Computed values

formula & case & functional & remark & lowest segregation energy relative to the same kind of site in bulk NiAl (negative if bound) [eV] \\
\hline
cobalt occupying aluminum sites at a Σ7 (321)/[$\bar{1}$11] symmetrical tilt boundary in NiAl with the CsCl structure & boundary loaded with 1.09 solute atoms per nm² & RPBE & not checked against measurements & -0.30 \\